DFT results

crystal, symmetry, theory, mean free path of electrons at 300 K in r2SCAN [nm]
Zr5ReOs4, #166, "phonons alone in r2SCAN, at 300 K", 54.3
Nb3MoN4, #187, "phonons alone in r2SCAN, at 300 K", 7.6
Sr2Cu3Zn8Al6, #166, "phonons alone in r2SCAN, at 300 K", 12.6
Na2BaO, #129, "phonons alone in r2SCAN, at 300 K", 31.1
Sc4GeS3, #123, "phonons alone in r2SCAN, at 300 K", 4.3
LiMgPt, #63, "phonons alone in r2SCAN, at 300 K", 13.9
Tm2RuIr3, P63/mmc, "phonons alone in r2SCAN, at 300 K", 3.3
LiAg2Sb, #139, "phonons alone in r2SCAN, at 300 K", 8.8
Ni2ZrAl, #225, "phonons alone in r2SCAN, at 300 K", 2.0
Lu2BC2, #139, "phonons alone in r2SCAN, at 300 K", 6.8
Ac3GeSe2, Immm, "phonons alone in r2SCAN, at 300 K", 10.5
In3GeTe4, #166, "phonons alone in r2SCAN, at 300 K", 2.4
Ba12PdAu6, R-3, "phonons alone in r2SCAN, at 300 K", 3.0
TaNb3C4, #65, "phonons alone in r2SCAN, at 300 K", 3.4
rock-salt ScSe, Fm-3m, "phonons alone in r2SCAN, at 300 K", 1.8
Ti4NbN4, I4/m, "phonons alone in r2SCAN, at 300 K", 4.1
Zr6N5, #123, "phonons alone in r2SCAN, at 300 K", 2.9
ZrB2, #141, "phonons alone in r2SCAN, at 300 K", 110.1
ScHf2N3, #164, "phonons alone in r2SCAN, at 300 K", 7.0
TiBeB, #194, "phonons alone in r2SCAN, at 300 K", 6.7
Sc3SiSe2, #71, "phonons alone in r2SCAN, at 300 K", 10.6
Ni5Be4Si2, #164, "phonons alone in r2SCAN, at 300 K", 12.5
Ti4SiC2O, #194, "phonons alone in r2SCAN, at 300 K", 5.2
NdZn4, #63, "phonons alone in r2SCAN, at 300 K", 6.1